First-principles data

amorphous InGaZnO4 with a low mass density of 4.75 g cm⁻³, O atom (neighbours Zn at 1.84 Å (which has 3 O), Zn at 1.85 Å (4 O), Zn at 1.96 Å (4 O)), defect-free, quenched sample 6 by LAK ΔSCF on r²SCAN geometries (remark: not checked against measurements; a learned potential made the glass) => E_B(O 1s) − ⟨E_B(O 1s, defect-free film)⟩ -0.32 eV